According to DFT-HSE06, a complex of substitutional magnesium on the indium site and substitutional gallium on the indium site in cubic indium(III) oxide (charge 0, spin 1/2, on the In site with 6 O at a mean 2.18 Å and the In site with 6 O at a mean 2.19 Å, about C1 symmetry, nucleus: In with 6 O at 2.13 to 2.29 Å, 4.7 Å from the atom with the most spin) (remark: a lower, rearranged state exists; the isotropic part lacks core polarization) has a ¹¹⁵In isotropic hyperfine constant of -62.9 MHz and an anisotropic ¹¹⁵In hyperfine interaction constant b (A∥ = a + 2b) of 2.55 MHz.